Calculated properties

NiAsO4 [I41md], at 600 K by r2SCAN+U → lattice thermal conductivity within one 100 nm grain (a) 4.2 W/(m K), lattice thermal conductivity within one 100 nm grain (b) 4.2 W/(m K), lattice thermal conductivity within one 100 nm grain (c) 8.7 W/(m K)
HfP₂Se₆ [R3, rhombohedral], at T = 300 K by r2SCAN+rVV10 → lattice thermal conductivity within one 100 nm grain (a) 2.1 W/(m K), lattice thermal conductivity within one 100 nm grain (b) 2.1 W/(m K), lattice thermal conductivity within one 100 nm grain (c) 0.51 W/(m K)